Computed values

Crystal	Space group	Case	Functional	Remark	Surface energy [J/m2]
Fe$_{3}$Al$_{2}$Ge (iron aluminum germanide)	P6$_{3}$/mmc	(10$\bar{1}$3) slab	r²SCAN+rVV10	-	1.97
Na$_{2}$CuF$_{4}$ (sodium copper fluoride)	P2$_{1}$/c	(10$\bar{1}$) slab	r²SCAN+U+rVV10	-	0.53
MgCrTi(PO$_{4}$)$_{3}$ (01$\bar{1}$2) surface	R3c	-	r²SCAN+U	-	0.89
LaGaTe$_{2}$ (lanthanum gallium telluride)	P2$_{1}$/m	(012) slab	r²SCAN+rVV10	-	0.59
Ca3Zr2O7	Cmcm	(001) surface	r²SCAN+rVV10	may be polar	3.00
RbCaSb (rubidium calcium antimonide)	P4/nmm	(001) slab	DFT (r2SCAN)	-	0.16
Ba$_{5}$ScO$_{6}$ (barium scandium oxide)	C2/m	(001) slab	DFT (r2SCAN)	-	0.30
cubic Laves phase ZrW$_{2}$ (211) surface	-	-	DFT (PBEsol)	-	3.33